Simulation summary

bare TiN(100) versus amorphous Al2O3 with 7.2 OH per nm², initial uptake of bis(tert-butylimido)bis(dimethylamido)molybdenum after the inhibitor butylphosphonic acid (100 Pa; a layer with a one-molecule gap in each cell wherever it stays), precursor at 10 Pa
functional: transition-state theory on r²SCAN+rVV10 (no better than guessing on published processes)
remark: this method missed its lab check on sticking probabilities; first steps on ideal surfaces, not a film's selectivity; one patch of a glass that a learned potential made; the slab has a lower form; this approach missed its lab check on selectivity; uptake on TiN(100) may be too low
log10 of the uptake rate on TiN(100) over that on Al2O3 at 150 °C: -54.0